First-principles data

Q: What does HSE06 give for Ga/V co-substituted ZrO$_2$ (monoclinic, P21/c) with cation fractions of 3.12% and 3.12%, respectively (stress-free, one quasi-random Zr30GaVO64 cell)?
A: The ε$_r$^S (static, mean) is 20.4, the smallest principal value of ε$_r$^S (static) is 16.8, the intermediate principal static κ at fixed strain is 21.0 and the ε$_{max}$^S (static, largest principal value) is 23.4.

Task: estimate the r2SCAN result for an O atom (bonded to 3 In and 1 Zn; to 3 In and 2 Zn without the defect; 2.13 Å from the defect) at interstitial H (charge -1; as a hydroxyl; nearest metals Zn at 2.4 Å, In at 2.5 Å, Zn at 2.6 Å, In at 2.7 Å and Zn at 2.7 Å) in In-Zn-O in the amorphous phase (In:Zn at. ratio 1:2) (remark: not checked against measurements; a learned potential made the glass; it may ionize in a larger cell; metals trap two of the electrons, and in HSE06 such forms are almost never as stable as charge +1; without the cell's charged background, about 0.2 eV higher per unit of positive charge; with the core hole its sign may differ).
Answer: initial-state ΔBE(O 1s) vs. the O mean in the defect-free film -0.12 eV and ΔE$_B$(O 1s, initial state) with respect to the same site in the defect-free cell -0.03 eV

Q: What does r2SCAN with half a core hole give for an O atom (neighbours In at 2.10 Å (which has 5 O), In at 2.11 Å (6 O), In at 2.14 Å (5 O), In at 2.34 Å (6 O); 2.11 Å from the defect) at an O vacancy (charge +2; the missing O was bonded to 4 In; nearest metals In at 2.1 Å, In at 2.4 Å, In at 2.6 Å, In at 3.1 Å and In at 3.1 Å) in In-Zn-O in the amorphous phase (In:Zn at. ratio 5:1) (1 eV broadening, energy scale calibrated to ZnO's measured peak) (remark: such values missed their lab check; a learned potential made the glass)?
A: The rising-edge energy at 0.25 Mb in the O K-edge absorption spectrum is 531.62 eV, the absorption-weighted mean photon energy ⟨E⟩ at the O K edge from 528 to 548 eV is 538.57 eV, the position of the 1st of 4 absorption peaks at the O K edge is 533.9 eV, the O K-edge absorption peak energy (2nd of 4 peaks) is 539.3 eV, the O K-edge XANES peak position (peak 3 of 4) is 542.5 eV and the O K-edge XANES peak energy (peak 4 of 4) is 544.1 eV.

Q: What does transition-state theory on r2SCAN+rVV10 give for the reaction O-H* + Ge2H6 → O-GeH3* + GeH4 (first ligand exchange; GeH3 = germyl) on hydroxylated α-Al$_2$O$_3$(0001) with 15.3 bridging OH per nm² (1.37 nm² cell) (remark: this method missed its lab check on barriers)?
A: The log10 of the barrier-crossing rate in s⁻¹ per vacant site from the gas phase at 100 °C and 1 Torr is -17.2, the log10 of the barrier-crossing rate in s⁻¹ per vacant site from the gas phase at 200 °C and 1 Torr is -13.3, the log10 of the barrier-crossing rate in s⁻¹ per vacant site from the gas phase at 300 °C and 1 Torr is -10.7, the log10 of the barrier-crossing rate in s⁻¹ per vacant site from the gas phase at 400 °C and 1 Torr is -8.9, the log10 of the rate constant (s⁻¹) for reaction from the adsorbed state at 100 °C is -10.9 and the log10 of the rate constant (s⁻¹) for reaction from the adsorbed state at 200 °C is -6.1.